InP (F-43m), Si on In's site at the In core of the perfect 60° dislocation, Burgers vector 1/2⟨110⟩, line along ⟨110⟩, glide plane (111), core structure: glide set, with a 5/7 ring and a single period, one defect per 16.7 Å of line
functional: HSE06 on r2SCAN geometries
remark: the same calculation in r2SCAN missed its lab check in Si; includes the potential of a charged line, which depends on the cell
binding energy to the dislocation in charge state +1 (positive = attractive): 0.65 eV

Si (Fd-3m), Rh on Si's site at the 90° Shockley partial, Burgers vector 1/6⟨112⟩, line along ⟨110⟩, glide plane (111), core structure: glide set, with the single-period reconstruction, one defect per 15.4 Å of line
functional: dielectric-dependent r2SCAN hybrid on r2SCAN geometries
remark: the same calculation in r2SCAN missed its lab check
binding energy to the dislocation (positive = attractive) for a mid-gap Fermi level, charge state -1 at the core and +1 in the bulk: 1.39 eV